r2SCAN+rVV10 predicts that the etch step *NbO + *F → NbOF(g) (the Nb is an adatom, and takes F from the terrace) on F-covered Nb(110) (0.8 F atoms per nm² on the terrace) (1.23 nm² supercell) (remark: not checked against measurements) has a reaction energy (to the adsorbed products, before desorption) of -0.15 eV. transition-state theory on HSE06-D3(BJ)//r2SCAN+rVV10 with a ωB97M-V cluster correction predicts that the etch step (*Si)(*SiH)Si(OH)2 + HF(g) → (*SiH)SiF(OH)2 + *SiH (HF breaking the Si-Si back bond; once the site has reacted with 1 H2O) on Si(110) with a single hydrogen atom chemisorbed on each first-layer silicon atom (cell area 1.25 nm²) (remark: r2SCAN+rVV10 missed its lab check on barriers) has a log10 of the rate of crossing the barrier in s⁻¹ (from the gas at 1 Torr, per free site, 25 °C) of -16.0, a log10 of the rate of crossing the barrier in s⁻¹ (from the gas at 1 Torr, per free site, 250 °C) of -7.8, a log10 of the rate of crossing the barrier in s⁻¹ (from the gas at 1 Torr, per free site, 600 °C) of -3.3, a log10 of the rate constant of crossing the barrier in s⁻¹ (from the adsorbed state, 25 °C) of -13.5, a log10 of the rate constant of crossing the barrier in s⁻¹ (from the adsorbed state, 250 °C) of -2.1 and a log10 of the rate constant of crossing the barrier in s⁻¹ (from the adsorbed state, 600 °C) of 4.0. RPBE predicts that a single Mn adatom at an A step (with a square microfacet) of Ag(111) (remark: the same calculation in r2SCAN+rVV10 missed its lab check on barriers; the adatom is metastable, as it's lower once it enters or rearranges the surface) has a hopping barrier on the upper terrace of 0.043 eV, a hopping barrier along the step's foot of 0.298 eV, a barrier for descending the step by a hop, from its upper edge of 0.334 eV, a Ehrlich-Schwoebel barrier by a hop (descent saddle less terrace saddle) of 0.312 eV, a barrier for descending the step by exchange, from its upper edge of 0.116 eV and a Ehrlich-Schwoebel barrier by exchange (descent saddle less terrace saddle) of 0.094 eV. LAK on r2SCAN geometries gives an O atom (bonded to 1 In and 3 Zn; 3.31 Å from the defect) at an O vacancy (charge +2; the missing O was bonded to 2 In and 2 Zn; nearest metals Zn at 2.1 Å, Zn at 2.3 Å, In at 2.4 Å, In at 2.4 Å and Zn at 2.8 Å) in amorphous indium zinc oxide with an atomic In:Zn ratio of 1:2 (remark: such values missed their lab check; a learned potential made the glass; includes a lasting rearrangement of the glass) a quadrupole coupling C_Q of ¹⁷O of 3.45 MHz.